Simulation summary

HfNb5C3N3 [P3m1, no. 156] by r²SCAN -> lattice constant a 3.065 Å, lattice constant c 16.41 Å
TaW2MoN4 [P-6m2], O substituting for N (next to 3 Mo and 3 W), 1 in 16 by PBEsol -> substitution energy -0.37 eV
Ti6RhCu [I4/mmm, no. 139], (100)-oriented surface, 4.3 Å thick by LDA -> work function 3.68 eV
Zr7Te [Fm-3m, no. 225] by HSE06 -> density of states within about 0.4 eV of the Fermi level 0.939 states/eV per atom
Hg3ZnSe2Te2 [R3m, no. 160], (11-20)-oriented surface, 4.4 Å thick by r2SCAN+rVV10 (remark: doubtful: it includes the strain energy of another functional's geometry) -> surface energy 0.21 J/m2
CaIr2Sn2 [P4/nmm, no. 129], (110)-oriented surface, 8.7 Å thick by r2SCAN+rVV10 -> work function 4.30 eV
Cd4Se3Te [Pm, no. 6], neutral hydrogen interstitial (H_i), 32-site supercell, all Δμ = 0 relative to the elemental phases by mBEEF (remark: doubtful: it includes the strain energy of another functional's geometry) -> defect formation energy 2.13 eV
Cs2CeI3Br3 [P1, no. 1] by PBEsol (remark: doubtful) -> hole mass (harmonic mean over directions) 1.362 m_e